[r2SCAN] monoclinic Ca2Zn2SeTe3 [Cm, no. 8]: lowest zone-center optical phonon frequency (negative if imaginary) = 28.95 1/cm, relative permittivity ε_r (electronic contribution, averaged over directions) = 6.633, long-wavelength refractive index n_∞ averaged over polarisation directions = 2.576
[r2SCAN] trigonal Cs3ClBr2 [P-3m1, no. 164]: lowest zone-center optical phonon frequency (negative if imaginary) = 39.04 1/cm